Simulation summary

With PBEsol with the coupling to phonons, we obtain for CaZrHg6 [Fm-3m, No. 225] a γ of 27.47 mJ/(mol K²). Calculations on L11 PtAg [R-3m] with PBEsol with the coupling to phonons yield a γ of 2.22 mJ/(mol K²).